a free-standing (110) film of 8 cation layers cut from tetragonal (P42/nmc) HfO2 (indexed on a 3.6 × 3.6 × 5.2 Å cell, with 2 × (O replaced by 2 F) on each face per 26 Å² cell) was studied in r2SCAN+rVV10 (remark: not checked against measurements; it may have no barrier to the lower form; only metastable), where its (d_1,2 − d_bulk)/d_bulk for cation planes numbered from the face with higher E_vac equals 6.7 %, its (d_2,3 − d_bulk)/d_bulk for cation planes numbered from the face with higher E_vac equals -6.4 %, its (d_3,4 − d_bulk)/d_bulk for cation planes numbered from the face with higher E_vac equals 6.3 %, its (d_4,5 − d_bulk)/d_bulk for cation planes numbered from the face with higher E_vac equals -2.4 %, its (d_5,6 − d_bulk)/d_bulk for cation planes numbered from the face with higher E_vac equals 0.5 % and its (d_6,7 − d_bulk)/d_bulk for cation planes numbered from the face with higher E_vac equals -1.9 %.
A Cl atom (bonded to Hf; one of 4 alike) of intact adsorbed HfCl4 on F-covered α-cristobalite SiO2(101) (F coverage = 4.9 nm⁻²) (θ = 0.61 nm⁻²) was studied in PBEsol ΔSCF on r2SCAN+rVV10 geometries (remark: its lab check passed, but had no case like this), where its Cl 2p3/2 XPS binding energy referred to the vacuum level of the surface before adsorption and calibrated to a single measured peak equals 205.31 eV.
CH3I(ads) → CH3(ads) + I(ads) on Al-terminated Al3Ti(110) was studied in RPBE//rev-vdW-DF2 (remark: not checked against measurements), where its energy change of the surface reaction, each species adsorbed on its own equals -1.23 eV.
Within HSE06, a Sn-on-Ga substitution complexed with a Zn vacancy defect in ZnGaInO4 (space group P2/m, monoclinic) (Ga and Zn ordered in rows, charge 0, spin 1/2, about C1 symmetry, nucleus: O with 1 Zn at 2.01 Å and 3 In at 2.14 to 2.18 Å, 2.72 Å from the atom with the most spin) (remark: this charge is never the stable one) is found to have a ¹⁷O isotropic hyperfine coupling constant of -4.27 MHz, an anisotropic part b of the ¹⁷O hyperfine interaction (A∥ = a_iso + 2b) of -11.2 MHz, a spin density integrated over the atom's Voronoi cell of 0.061 electrons, an integrated s spin density inside the atomic PAW sphere of 0.001 electrons and a p-orbital spin population in the atom's PAW sphere of 0.057 electrons.